Computed values

## SiO2(101) surface in the α-cristobalite phase with a silanol number of 4.9 OH/nm² (single silanols), etch step (*O)3Si(CH3) + HF(g) → (*O)2SiF(CH3) + *OH (HF breaking the Si-O back bond), 1.63 nm² cell
HSE06-D3(BJ)//r2SCAN+rVV10 with a ωB97M-V cluster correction results
remark: not checked against measurements
initial-state adsorption energy E_ad (negative for binding): -0.59 eV
reaction energy ΔE_r (product relative to isolated reactants): 0.58 eV

## Si(110):H (1 H per top Si), etch step (*Si)SiF3 + HF(g) → *SiH + SiF4(g) (HF breaking the last Si-Si back bond; once the site has reacted with 2 HF), 1.25 nm² cell
r2SCAN+rVV10 results
remark: not checked against measurements
initial-state adsorption energy E_ad (negative for binding): -0.22 eV